First-principles data

Calculations on the (112) face of Ti$_{3}$MnO$_{8}$ [P$\bar{4}$m2, tetragonal] (on: cation) with r²SCAN yield an adsorption energy of H2O on a metal or metalloid ion of -1.31 eV, an adsorption energy of NH3 on a metal or metalloid ion of -1.64 eV and an adsorption energy of H2O on a metal or metalloid ion less that of NH3 of 0.33 eV.

With r2SCAN+U with 3 eV on V, we obtain for the (11$\bar{2}$) face of VO$_{2}$ (vanadium(IV) oxide) [C2/c, monoclinic] (on: cation, u: V 3) an adsorption energy of H2O on a metal or metalloid ion of -1.00 eV, an adsorption energy of NH3 on a metal or metalloid ion of -1.28 eV and an adsorption energy of H2O on a metal or metalloid ion less that of NH3 of 0.28 eV.

Calculations on the (10$\bar{1}$) face of Ti$_{2}$O$_{3}$ (titanium sesquioxide) [C2/c, monoclinic] with r2SCAN+U yield an adsorption energy of H2O on a metal or metalloid ion of -1.09 eV, an adsorption energy of NH3 on a metal or metalloid ion of -1.19 eV and an adsorption energy of H2O on a metal or metalloid ion less that of NH3 of 0.09 eV.

With r2SCAN+U, we obtain for the (010) surface of AgFeW2O8 [P2/c] (on: cation) an adsorption energy of H2O on a metal or metalloid ion of -1.00 eV, an adsorption energy of NH3 on a metal or metalloid ion of -1.26 eV and an adsorption energy of H2O on a metal or metalloid ion less that of NH3 of 0.26 eV.

Calculations on the (103) face of W$_{2}$IrScY$_{2}$O$_{12}$ [P2$_{1}$, monoclinic] (on: cation) with r²SCAN yield an adsorption energy of H2O on a metal or metalloid ion of -1.81 eV, an adsorption energy of NH3 on a metal or metalloid ion of -2.32 eV and an adsorption energy of H2O on a metal or metalloid ion less that of NH3 of 0.52 eV.

With r2SCAN+U, we obtain for the (001) surface of Mn7SbO8(AsO4) [Imma] (remark: with the H2O split) an adsorption energy of H2O on a metal or metalloid ion of -1.35 eV and an adsorption energy of CO on a metal or metalloid ion less that of H2O of 0.92 eV.

With r²SCAN, we obtain for the (201) surface of NiMn7O16 [P2/m] (on: cation) (remark: with the H2O split) an adsorption energy of H2O on a metal or metalloid ion of -1.65 eV and an adsorption energy of H2O on a metal or metalloid ion less that of NH3 of 0.32 eV.

Calculations on the (001) surface of MoTeO6 [P-1] with r2SCAN+U yield an adsorption energy of H2O on a metal or metalloid ion of -1.21 eV, an adsorption energy of NH3 on a metal or metalloid ion of -1.55 eV and an adsorption energy of H2O on a metal or metalloid ion less that of NH3 of 0.34 eV.

With r²SCAN, we obtain for the (001) face of SnAl$_{8}$O$_{14}$ [C2/m, monoclinic] (on: cation) (remark: with the H2O split) an adsorption energy of H2O on a metal or metalloid ion of -2.51 eV.

With r2SCAN+U, we obtain for the (100) surface of CsCuMo3O10 [P21/m] (on: cation) an adsorption energy of H2O on a metal or metalloid ion of -0.45 eV.

With r2SCAN+U, we obtain for the (10$\bar{1}$4) face of Mo$_{12}$CrFe$_{7}$O$_{48}$ [R3, rhombohedral] an adsorption energy of H2O on a metal or metalloid ion of -1.49 eV, an adsorption energy of NH3 on a metal or metalloid ion of -1.87 eV and an adsorption energy of H2O on a metal or metalloid ion less that of NH3 of 0.38 eV.

With r²SCAN, we obtain for the (001) surface of AgGeTeO6 [C2] (on: cation) an adsorption energy of H2O on a metal or metalloid ion of -0.88 eV, an adsorption energy of NH3 on a metal or metalloid ion of -1.19 eV and an adsorption energy of H2O on a metal or metalloid ion less that of NH3 of 0.31 eV.

With r2SCAN+U with 6 eV on Ni, we obtain for the (01$\bar{1}$2) face of PtNiO$_{3}$ [R$\bar{3}$, rhombohedral] (on: cation, u: Ni 6) (remark: with the H2O split) an adsorption energy of H2O on a metal or metalloid ion of -1.91 eV.

With r2SCAN+U, we obtain for the (001) surface of Cr7IrNb8O32 [P-1] (on: cation) an adsorption energy of H2O on a metal or metalloid ion of -1.73 eV, an adsorption energy of NH3 on a metal or metalloid ion of -2.55 eV and an adsorption energy of H2O on a metal or metalloid ion less that of NH3 of 0.82 eV.

Calculations on the (0001) face of MnHgTeO$_{6}$ [P$\bar{3}$1c, trigonal] with r2SCAN+U yield an adsorption energy of H2O on a metal or metalloid ion of -1.11 eV, an adsorption energy of NH3 on a metal or metalloid ion of -1.63 eV and an adsorption energy of H2O on a metal or metalloid ion less that of NH3 of 0.52 eV.

Calculations on the (10-14) surface of Ni13Ir2O16 [R-3m] (on: cation) with r2SCAN+U yield an adsorption energy of H2O on a metal or metalloid ion of -1.08 eV, an adsorption energy of NH3 on a metal or metalloid ion of -1.67 eV and an adsorption energy of H2O on a metal or metalloid ion less that of NH3 of 0.58 eV.

With r2SCAN+U, we obtain for the (111) face of CuTiO$_{3}$ (copper(II) titanate) [P$\bar{1}$, triclinic] (on: cation) an adsorption energy of H2O on a metal or metalloid ion of -0.86 eV, an adsorption energy of NH3 on a metal or metalloid ion of -1.25 eV and an adsorption energy of H2O on a metal or metalloid ion less that of NH3 of 0.39 eV.

With r²SCAN, we obtain for the (110) face of SnCoMgO$_{4}$ [Imma, orthorhombic] an adsorption energy of H2O on a metal or metalloid ion of -1.24 eV, an adsorption energy of CO on a metal or metalloid ion of -1.07 eV and an adsorption energy of CO on a metal or metalloid ion less that of H2O of 0.17 eV.

Calculations on the (0001) face of ilmenite-type VCuO$_{3}$ [R$\bar{3}$, rhombohedral] (on: cation) with r2SCAN+U yield an adsorption energy of H2O on a metal or metalloid ion of -0.67 eV, an adsorption energy of NH3 on a metal or metalloid ion of -1.01 eV and an adsorption energy of H2O on a metal or metalloid ion less that of NH3 of 0.33 eV.

With r2SCAN+U, we obtain for the (10-14) surface of TlFe(BO3)2 [R-3] (on: cation) an adsorption energy of H2O on a metal or metalloid ion of -1.07 eV, an adsorption energy of NH3 on a metal or metalloid ion of -1.28 eV and an adsorption energy of H2O on a metal or metalloid ion less that of NH3 of 0.21 eV.

With r2SCAN+U, we obtain for the (01$\bar{1}$2) face of corundum-type cobalt sesquioxide (on: cation) an adsorption energy of H2O on a metal or metalloid ion of -1.18 eV, an adsorption energy of NH3 on a metal or metalloid ion of -1.57 eV and an adsorption energy of H2O on a metal or metalloid ion less that of NH3 of 0.39 eV.

Calculations on the (100) face of SnMn$_{2}$O$_{6}$ [Pnma, orthorhombic] (on: cation) with r2SCAN+U yield an adsorption energy of H2O on a metal or metalloid ion of -1.22 eV, an adsorption energy of NH3 on a metal or metalloid ion of -1.68 eV and an adsorption energy of H2O on a metal or metalloid ion less that of NH3 of 0.46 eV.

Calculations on the (21-4) surface of Ca4Ge3Si(BO3)8 [P-1] (on: cation) with r²SCAN yield an adsorption energy of H2O on a metal or metalloid ion of -1.01 eV, an adsorption energy of NH3 on a metal or metalloid ion of -1.29 eV and an adsorption energy of H2O on a metal or metalloid ion less that of NH3 of 0.27 eV.

With r2SCAN+U, we obtain for the (100) face of ZnMoO$_{4}$ (zinc molybdenum oxide) [I$\bar{4}$, tetragonal] (on: cation) an adsorption energy of H2O on a metal or metalloid ion of -0.82 eV, an adsorption energy of NH3 on a metal or metalloid ion of -1.21 eV and an adsorption energy of H2O on a metal or metalloid ion less that of NH3 of 0.39 eV.